## Ti₂VSi₂ in P4/mbm, #127
DFT-LDA results
density of electronic states g(E) within roughly 0.4 eV on either side of the Fermi level: 0.648 states/eV per atom

## NbPtAl₂ in P4/mmm, #123
PET-OMAD-S (machine-learned potential) results
elastic stiffness constant C44: 98.60 GPa
ν_VRH: 0.357
longitudinal sound velocity vl (polycrystalline): 4.963 km s⁻¹
polycrystalline shear wave velocity: 2.342 km s⁻¹
Debye temperature from elastic wave velocities: 316.1 K